{"formula": "Pb2SSe", "sg": "P4/nmm", "case": "(100) surface, 4.3 Å film", "xc": "GGA-PBEsol", "surface energy [J/m2]": 0.25}
{"formula": "TiCd", "sg": "P4/nmm", "case": "(100) surface, 8.6 Å film", "xc": "PW91", "remark": "doubtful: it includes the strain energy of another functional's geometry", "surface energy [J/m2]": 1.09}
{"formula": "tetragonal AgTi (110)", "sg": "P4/nmm, No. 129", "case": "4.0 Å thick film", "xc": "WC", "remark": "doubtful: it includes the strain energy of another functional's geometry", "surface energy [J/m2]": 1.89}
{"formula": "orthorhombic TiZrC₂ (010)", "sg": "Pmmn, No. 59", "case": "6.8 Å thick film", "xc": "GGA-PBE", "surface energy [J/m2]": 1.52}
{"formula": "In2GaAl2P5", "sg": "R3m", "case": "(11-20) surface, 4.0 Å film", "xc": "r²SCAN", "surface energy [J/m2]": 0.66}
{"formula": "hexagonal La₂ZnP₂Te (11-20)", "sg": "P-6m2, No. 187", "case": "6.9 Å thick film", "xc": "PET-OMat-S+D3(BJ) (machine-learned potential)", "surface energy [J/m2]": 0.78}
{"formula": "monoclinic Ge₂BiSbTe₅ (010)", "sg": "Cm, No. 8", "case": "9.3 Å thick film", "xc": "GGA-PBE", "surface energy [J/m2]": 0.17}
{"formula": "tetragonal NbN (110)", "sg": "I4₁md, No. 109", "case": "7.2 Å thick film", "xc": "r2SCAN+rVV10", "remark": "doubtful: it includes the strain energy of another functional's geometry", "surface energy [J/m2]": 3.30}
{"formula": "tetragonal Zn₂CdS₃ (100)", "sg": "I-4m2, No. 119", "case": "7.9 Å thick film", "xc": "RPBE", "remark": "doubtful: it includes the strain energy of another functional's geometry", "surface energy [J/m2]": 0.36}
{"formula": "hexagonal IrLi (11-20)", "sg": "P-6m2, No. 187", "case": "4.0 Å thick film", "xc": "DFT-LDA", "surface energy [J/m2]": 2.74}
{"formula": "monoclinic Zn₃Mg₂O₅ (100)", "sg": "C2/m, No. 12", "case": "10.2 Å thick film", "xc": "rigid-ion Morse (force field)", "surface energy [J/m2]": 1.41}
{"formula": "hexagonal TiZrN₂ (11-20)", "sg": "P-6m2, No. 187", "case": "9.1 Å thick film", "xc": "PET-OMat-S (machine-learned potential)", "surface energy [J/m2]": 2.06}
{"formula": "cubic BiPb (001)", "sg": "Fm-3m, No. 225", "case": "12.8 Å thick film", "xc": "GGA-PBEsol", "surface energy [J/m2]": 0.26}
{"formula": "rutile GeO₂ (101)", "sg": "P4₂/mnm, No. 136", "case": "9.7 Å thick film", "xc": "rigid-ion Morse (force field)", "surface energy [J/m2]": 2.14}
{"formula": "inverse Heusler Mn2CoSi", "sg": "F-43m", "case": "(110) surface, 6.0 Å film", "xc": "GGA-PBE", "remark": "doubtful", "surface energy [J/m2]": 2.43}
{"formula": "orthorhombic In₂Sc₃N₅ (010)", "sg": "Immm, No. 71", "case": "6.8 Å thick film", "xc": "r²SCAN", "surface energy [J/m2]": 1.16}
{"formula": "trigonal AlGaInAs₃ (11-20)", "sg": "P3m1, No. 156", "case": "8.2 Å thick film", "xc": "PET-OMat-S (machine-learned potential)", "surface energy [J/m2]": 0.52}
{"formula": "orthorhombic GeSiO₄ (110)", "sg": "C222₁, No. 20", "case": "10.2 Å thick film", "xc": "GGA-PBE", "surface energy [J/m2]": 1.06}
{"formula": "trigonal AlScYN₃ (11-20)", "sg": "P3m1, No. 156", "case": "6.4 Å thick film", "xc": "SevenNet-0 (machine-learned potential)", "surface energy [J/m2]": 1.49}
{"formula": "fcc Ni (111)", "case": "10.2 Å thick film", "xc": "LDA (VWN)", "remark": "doubtful: it includes the strain energy of another functional's geometry", "surface energy [J/m2]": 2.48, "observed": "Ni (Fm-3m): mean surface energy = 1.86 J/m²"}
{"formula": "HgTe", "sg": "F-43m", "case": "(110) surface, 11.5 Å film", "xc": "Stillinger-Weber (force field)", "surface energy [J/m2]": 0.42}
{"formula": "trigonal NbTiCN (11-20)", "sg": "P3m1, No. 156", "case": "7.4 Å thick film", "xc": "vdW-DF-cx", "remark": "doubtful: it includes the strain energy of another functional's geometry", "surface energy [J/m2]": 3.00}
{"formula": "rhombohedral VScNO (11-20)", "sg": "R3m, No. 160", "case": "9.0 Å thick film", "xc": "PET-OMAD-S (machine-learned potential)", "surface energy [J/m2]": 1.92}
{"formula": "LuAgSe2", "sg": "P212121", "case": "(001) surface, 13.4 Å film", "xc": "GGA-PBEsol", "surface energy [J/m2]": 0.53}